DFT results

Mg1 Pb1(100) slab (Pmma), 8.0 Å thin film / DFT-PBEsol / mean NN distance: 3.168 angstrom / geometric slab thickness excluding atomic radii: 5.267 angstrom / minimum nearest-neighbour distance: 3.164 angstrom
B2 LuAu (Pm-3m), (110) surface, 12.3 Å film / DFT (r2SCAN) / mean NN distance: 2.970 angstrom / geometric slab thickness excluding atomic radii: 9.899 angstrom / minimum nearest-neighbour distance: 2.906 angstrom
Ba1 Cl2, film with its surfaces parallel to the (10-10) planes, ~14 Å thick, outermost Cl replaced by Br / DFT-PBEsol / mean NN distance: 3.068 angstrom / thickness between the outermost atoms: 13.01 angstrom / nearest-neighbor distance between a substituted site and the rest of the film: 3.118 angstrom
WAsBr (P63mc), sheet, 2 layers / r2SCAN+D3(BJ) / mean NN distance: 2.575 angstrom / thickness between the outermost atoms: 10.41 angstrom / average interlayer distance d: 6.887 angstrom